Task: estimate the r²SCAN result for rhombohedral AlBa2GaPt6 in R-3m, No. 166.
Answer: average QTAIM charge of Ba 1.38 e, average QTAIM charge of Pt -0.91 e, average QTAIM charge of Ga 0.65 e and average QTAIM charge of Al 2.05 e

Task: estimate the r²SCAN result for RhPt6Zn in P4/mmm.
Answer: average QTAIM charge of Rh 0.32 e, average QTAIM charge of Pt -0.19 e and average QTAIM charge of Zn 0.80 e